Computed values

When Cs3 P1 S2 Se1 (No. 8) is calculated with PBEsol, the E_mix (ref. Cs₃PS₃ and Cs₃PSe₃, both R3m) is 1.790 meV per atom.